GGA-PBEsol predicts that polar orthorhombic (Pca21) HfO2 with Mg on 3.12% of the cation sites and Mo on 3.12% of the cation sites (stress-free, one quasi-random Hf30MgMoO64 cell, uniform polarization reversal with the polar and spacer layers swapping roles) (remark: not checked against measurements; another path to the same state is lower) has a switching barrier of 70.0 meV per formula unit.
harmonic transition-state theory on RPBE//rev-vdW-DF2 gives the dissociation of adsorbed AlH(CH$_3$)$_2$ into adsorbed AlH(CH$_3$) and CH$_3$ on Cl-precovered, Al-terminated θ-CuAl$_2$(001) (9.6 Cl/nm²) (1.46 nm² of surface per periodic cell) (remark: the layer has a lower arrangement that the search missed; the barrier may be too high, as the path starts above the reactants' lowest state; the surface itself rearranges; the layer rearranges into a higher form than its reference, and a lower one may exist; may include a further rebuilding of the surface; any barrier to entering the layer is left out) a log10 of the reaction probability per collision from the gas (300 °C, if the layer doesn't block it) of -16.3.
DD-PBE0 on HSE06 geometries predicts that N on O's site next to Nb on Hf's site in monoclinic HfO2 (P21/c) (charge -1, spin 1/2, on the O site with 4 Hf at a mean 2.20 Å, about C1 symmetry, nucleus: Hf with 6 O at 2.06 to 2.25 Å and 1 N at 2.12 Å, 3.34 Å from the atom with the most spin, mean of 2 alike) has a net spin on the atom (in its Voronoi cell) of 0.008 electrons.
r2SCAN+rVV10 predicts that the reaction GaCl(g) + H* → GaHCl* (insertion in a surface bond) at a surface Al atom on H-terminated AlN(0001) (H-covered to 0.75 monolayer, 1.00 nm² periodic surface cell) (remark: other bonds change too) has a Ga-Al distance at the transition state (a bond that the reaction forms) of 2.91 Å, a Ga-H distance at the transition state (a bond that the reaction forms) of 1.52 Å, a Al-H distance at the transition state (a bond that the reaction breaks) of 2.64 Å and a lower bound on the transition state's imaginary frequency of 877 cm-1.
r2SCAN on HSE06 geometries gives the (Ge$_{\mathrm{C}}$ + O$_{\mathrm{C}}$) complex in cubic diamond (C) (charge -1, spin 1/2, about C1 symmetry, nucleus: C with 3 C at 1.48 to 1.49 Å, with the most spin) a net spin on the atom (in its Voronoi cell) of 0.618 electrons.
r²SCAN predicts that an In atom (bonded to 5 O at 2.01 to 2.35 Å) in amorphous In-Ga-Zn oxide (In:Ga:Zn = 3:2:1) (defect-free, quenched sample 4) (remark: such values missed their lab check, which had only other elements; a learned potential made the glass) has a quadrupole coupling C_Q of ¹¹⁵In of 87 MHz and a field-gradient asymmetry η of 0.79.
rev-vdW-DF2 gives NH$_2$* → NH* + H* over Rh(211) with a NH precoverage of 9.4 per nm² (1.07 nm² of surface per periodic cell) (remark: this method missed its lab check on clean surfaces' barriers) an activation barrier from the adsorbed reactant of 1.73 eV, a reverse activation barrier from the separately adsorbed products of 0.87 eV and an energy of the transition state less that on the clean surface, both relative to the gas of 1.34 eV.
transition-state theory on HSE06-D3(BJ)//r2SCAN+rVV10 gives the reaction N-SiH2(SiH3)* + NH3 → N-SiH2(NH2)* + SiH4 (co-reactant's ligand exchange; following N-H* + Si3H8 → N-SiH2(SiH3)* + SiH4; the grafted Si is bonded to one NH of the surface) on β-Si$_3$N$_4$(0001) slab with 6.0 NH$_2$ and 6.0 NH surface sites per nm² (calculated in a cell of 1.50 square nanometers) (remark: r2SCAN+rVV10 missed its lab check on barriers) a log10 of the rate of crossing the barrier in s⁻¹ (from the gas at 1 Torr, per free site, 100 °C) of -10.4, a log10 of the rate of crossing the barrier in s⁻¹ (from the gas at 1 Torr, per free site, 200 °C) of -8.0, a log10 of the rate of crossing the barrier in s⁻¹ (from the gas at 1 Torr, per free site, 300 °C) of -6.4, a log10 of the rate of crossing the barrier in s⁻¹ (from the gas at 1 Torr, per free site, 400 °C) of -5.3, a log10 of the rate constant of crossing the barrier in s⁻¹ (from the adsorbed state, 100 °C) of -3.3 and a log10 of the rate constant of crossing the barrier in s⁻¹ (from the adsorbed state, 200 °C) of -0.2.
optB88-vdW//rev-vdW-DF2 predicts that the reaction SiH4* → SiH3* + H* on Si-terminated MnP-type RhSi(011) (axes b < a < c) precovered with 4.4 PF3 per nm² (1.58 nm² cell) (remark: not checked against measurements; an adsorbed state may be short-lived; it may split as it lands) has a reaction energy (each species adsorbed separately) of -0.29 eV.
r2SCAN+rVV10 predicts that GaN(0001) with every outermost Ga singly capped (OH:H$_2$O = 3:1), after adsorptive uptake of 7.6 HF nm⁻² (simulation cell with a 1.05 nm² cross-section parallel to the surface) (remark: a rebuilt layer, which a real surface needn't reach; the polar slab has an unscreened field; the starting surface has a lower form) has a mean Bader charge before the modification (lifted surface Ga bonded to 2 F of the added atoms) of 1.74 e, a mean Bader charge after the modification (lifted surface Ga bonded to 2 F of the added atoms) of 2.11 e, a mean length of the intact back bonds to N before the modification (lifted surface Ga bonded to 2 F of the added atoms) of 1.945 Å and a mean length of the intact back bonds to N after the modification (lifted surface Ga bonded to 2 F of the added atoms) of 2.009 Å.
HSE06 on r2SCAN geometries predicts that an O atom (neighbours Ga at 1.85 Å (which has 5 O), In at 2.10 Å (4 O), In at 2.11 Å (5 O); 2.75 Å from the defect) at an O vacancy holding one H (charge 0; as H on metal; the missing O was bonded to 2 In and 1 Ga; nearest metals In at 1.7 Å, In at 2.1 Å, Ga at 2.9 Å, Zn at 3.0 Å and Ga at 3.1 Å) in low-density a-InGaZnO$_4$ model with ρ = 5.53 g·cm⁻³ (remark: a learned potential made the glass; it may ionize in a larger cell; this form is never the stable one in HSE06) has a net s spin on the atom (in its PAW sphere) of 0.006 electrons and a net p spin on the atom (in its PAW sphere) of 0.054 electrons.
DD-r2SCAN predicts that the As$_{\mathrm{O}}$ defect in ZnO (N↑ − N↓ equivalent to 0 μB at q = +5 and 1 μB at q = +4, higher-lying local minimum at q = +5) (remark: it has rearranged away from the named sites; one charge is never the lowest (negative U); the same atoms are lower as another defect; an unsure charge correction; one vibration describes it poorly; such barriers missed their lab check, and real ones can be far lower) has a classical capture barrier from the configuration-coordinate curves (hole capture at charge +4) of 0.43 eV.